rev-vdW-DF2 run on NH3 adsorbed on Ru(0001) precovered with 0.6 cymene per nm², 1.59 nm² cell, cymene: p-cymene finished: shortest N–Ru bond length between adsorbate and surface = 2.20 Å, d_N–H of the adsorbed species = 1.02 Å